{"formula": "YPdGa", "sg": "Pnma", "xc": "PBEsol", "volume [Å³ per atom]": 19.1}